* bare Cu(111), MoCl5 adsorbed on a full inhibitor layer of butanethiol (bound by BuSH → C4H9S* + ½ H2; 6.1 per nm²), less one molecule per cell,, 1.48 nm² cell: transition-state theory on optB88-vdW//r2SCAN+rVV10 (remark: not checked against measurements; each molecule is taken to wait as the bound ion; it binds more strongly between the inhibitors; the adsorbed precursor is ionized, so this holds only at about one per cell; with estimated vibrations) Arrhenius activation energy E_a,des for desorption of the intact molecule, T = 400 °C 1.51 eV, log10 k_des (k_des in s⁻¹) for desorption of the intact molecule at 250 °C 2.3, log10 k_des (k_des in s⁻¹) for desorption of the intact molecule at 400 °C 5.6, log10 k_des (k_des in s⁻¹) for desorption of the intact molecule at 550 °C 7.6
* clean Si(001)-2×1, reaction Sn (adatom) + Si (top layer) → Sn (top layer) + Si (adatom) (an adatom's exchange into the top layer), 2.36 nm² cell: r2SCAN+rVV10 (remark: a bare dimer is flat rather than buckled in some state; a structure isn't fully relaxed; its electronic state is in doubt) ΔZPE‡ -0.02 eV
* clean GaAs(110) surface after uptake of 13.3 Cl atoms/nm², 1.35 nm² surface cell: r2SCAN+rVV10 (remark: a rebuilt layer, which a real surface needn't reach) q_Ga from Bader analysis before modification, averaged over surface Ga that will bond to 1 added Cl 0.73 e, ⟨q_Bader⟩ after modification, surface Ga coordinated by 1 added Cl 0.95 e, average initial length of the Ga–As back bonds left unbroken by the modification, for surface Ga atoms that bond to 1 added Cl 2.460 angstrom, mean bond distance from surface Ga carrying 1 added Cl to its back-bonded As neighbors, intact bonds, after modification 2.474 angstrom
* Rh(CH3NC(CH3)NCH2) surface species on RhAl(110) whose outermost layer consists of Al and Rh atoms: rev-vdW-DF2 d(C–C) in the adsorbate 1.50 angstrom
* an O vacancy with added H and F near the interface of amorphous SiO2 on amorphous InGaZnO4 (model 2), 0.5 Å into the amorphous InGaZnO4 from interface 1: HSE (remark: one site in one model; shallow levels aren't counted; includes a wider rearrangement of the stack) only stable charge state within the gap of amorphous InGaZnO4 2 e
* one added water molecule (whole or as two hydroxyls) in amorphous Ga-Zn oxide (Ga:Zn = 1:5), Fermi level at the conduction band minimum, against water vapour: HSE06 (relaxed in HSE06) (remark: a learned potential made the glass; not checked against measurements, and a related check on crystals missed; without dispersion) standard deviation over sites beside voids of the formation energy (charge 0, as two hydroxyls) 0.32 eV, standard deviation over sites beside voids of the formation energy (charge 0, as a whole molecule) 0.28 eV
* conversion of adsorbed N2H4 and adsorbed chlorine into adsorbed NH2NH and adsorbed HCl on Ir(111): harmonic transition-state theory on r2SCAN+rVV10//rev-vdW-DF2 (remark: the same calculation in rev-vdW-DF2 missed its lab check on barriers; a lower minimum lies just before the saddle) log10 of the forward rate constant in site⁻¹ s⁻¹ at 200 °C and unit coverages 0.6, log10 of the forward rate constant in site⁻¹ s⁻¹ at 300 °C and unit coverages 3.0, log10 of the forward rate constant in site⁻¹ s⁻¹ at 400 °C and unit coverages 4.7
* one iron atom on an unsupported GaSe monolayer with one selenium vacancy on the upper side: rev-vdW-DF2 on r2SCAN+rVV10 geometries (remark: not checked against measurements; leaving the opening costs more) E_b for penetration through the sheet, from the most stable site 2.45 eV
* (110) twinning interface in monoclinic HfO2: HSE (remark: not checked against measurements; a lower structure may exist; the cut leaves faces that lie above the crystal's plain ones) interfacial work of separation 2.83 J m-2
* EtCp-covered Mo(110), surface cell area 1.12 nm²: RPBE//rev-vdW-DF2 (remark: not checked against measurements) ΔE_f per adsorbate at 0.9 nm^-2 vs. CH4(g) and H2(g), mean 6.90 eV, ΔE_f per adsorbate at 1.8 nm^-2 vs. CH4(g) and H2(g), mean 7.25 eV, ΔE_f per adsorbate at 2.7 nm^-2 vs. CH4(g) and H2(g), mean 7.32 eV, ΔE_f per adsorbate at 3.6 nm^-2 vs. CH4(g) and H2(g), mean 7.83 eV
* amorphous In-Ga-Zn oxide (In:Ga:Zn = 1:1:2), Zn atom (bonded to 4 O; 3.49 Å from the defect) at an O vacancy holding two H (charge 0; as two H on metals; the missing O was bonded to 1 In and 3 Zn; nearest metals Zn at 1.8 Å, In at 2.1 Å, Zn at 2.1 Å, Zn at 2.6 Å and Zn at 3.5 Å): LAK on r2SCAN geometries (remark: such values missed their lab check; a learned potential made the glass) zinc-67 quadrupolar coupling C_Q -14.6 MHz
* reactant complex of the gas-phase reaction HfCp2Cl2 + SiH3OSiOSiH3 → Hf(SiCl(OSiH3)2)Cp2Cl, singlet; second reactant: a molecular model of a twofold Si, which is a silylene; surface modeled: silica: r2SCAN-D4//ωB97X-D3(BJ) (remark: not checked against measurements) enthalpy at 298 K with respect to the infinitely separated reactants -26.9 kJ/mol
* bare Ru(0001) slab, C atom (in C5H16NSi2; bonded to 3 H and Si; one of 5 alike) of reacted SiMe3(NHSiMe3) (split into C5H16NSi2 (on Ru) and CH3 (on Ru)), at a coverage of 0.99/nm²: PBEsol ΔSCF on r2SCAN+rVV10 geometries (remark: its lab check passed, but had no case like this; other products may be lower) C 1s XPS peak position on a Fermi-referenced binding-energy scale calibrated with one measured line 283.92 eV
* Sr-Sn co-doped wurtzite GaN with 4.17% Sr and 4.17% Sn on the cation sites, zero external stress, random alloy modelled by one Ga44Sr2Sn2N48 SQS: r2SCAN+rVV10 (remark: this method missed its lab check) in-plane optical dielectric constant (perpendicular to c) 5.61, ε_∞,∥ 5.76
* an isolated pair of neutral He atoms, lowest electronic state found, relative to the separate atoms: scalar-relativistic Hartree-Fock (remark: the same calculation in r2SCAN missed its lab check on noble gases' repulsion below 80 eV) interatomic potential at 0.6 Å 19.43 eV, interatomic potential at 0.7 Å 13.35 eV, interatomic potential at 0.8 Å 9.109 eV, interatomic potential at 0.9 Å 6.169 eV, interatomic potential at 1 Å 4.152 eV, interatomic potential at 1.1 Å 2.779 eV
* a 3-layer stack of BN in Ab Bc Ca stacking, sites lettered from the bottom, anions in capitals: rev-vdW-DF2 (remark: not checked against measurements) VB edge position relative to E_vac on the upper side -5.764 eV, E_CBM − E_vac (top side) -1.555 eV